DFT (r2SCAN) run on Y2CuAgSe4 (Pm), +2.4% biaxial strain in the (001) plane finished: longest distance from Ag to its first shell of neighbours = 2.704 Å, strain normal to the (001) plane = -1.907 %